DFT results

At the r2SCAN+rVV10 level, PbSnO3 (R-3) shows a heat of formation of -1.66 eV atom⁻¹.

According to r2SCAN, ZrCuSiAs (P4/nmm, #129) has a heat of formation of -0.68 eV atom⁻¹.

According to r2SCAN, RhSn (Pnma, #62) (spin polarization neglected) has a heat of formation of -0.49 eV atom⁻¹.

At the vdW-DF-cx level, TiSe₃ (P2₁/m, #11) shows a heat of formation of -0.77 eV atom⁻¹.

According to r2SCAN, ordered Ge₀.₅Si₀.₅O₂ (I4₁md, #109) has a heat of formation of -2.32 eV atom⁻¹.

At the r2SCAN+rVV10 level, RbIF (I4/mmm, #139) shows a heat of formation of -1.93 eV atom⁻¹.

At the r2SCAN+rVV10 level, CaSnO₃ (R3c, #161) shows a heat of formation of -2.55 eV atom⁻¹.

At the r2SCAN level, Y2CF2 (P-3m1) shows a heat of formation of -2.70 eV atom⁻¹.